| crystal | system | theory | remark | result |
|---|---|---|---|---|
| bare tungsten(110) | reaction HfCp(NMe2)3 → C11H22HfN3* + H* (by C-H scission; HfCp(NMe2)3 = (cyclopentadienyl)tris(dimethylamido)hafnium) at a full inhibitor layer of diethyl sulfide (bound by Et2S → C2H5S* + C2H5*; 2.7 per nm²), less one molecule per cell,, surface cell area 1.48 nm² | optB88-vdW//r²SCAN+rVV10 | not checked against measurements; an unconfirmed saddle; the inhibitors move aside, over an unknown barrier | transition-state level, with the zero of energy at the separated reactants -0.81 eV; activation energy from the adsorbed state 0.38 eV; increase in TS energy caused by the inhibitor, relative to the uninhibited surface, each at its best site 1.71 eV |
| an isolated pair of neutral Ne and Sc atoms | lowest electronic state found | scalar-relativistic r²SCAN | - | E_HOMO at R = 0.125 Å -3.23 eV; E_HOMO at R = 0.15 Å -3.02 eV; E_HOMO at R = 0.2 Å -2.77 eV; E_HOMO at R = 0.25 Å -2.73 eV; E_HOMO at R = 0.3 Å -3.58 eV; E_HOMO at R = 0.35 Å -4.10 eV |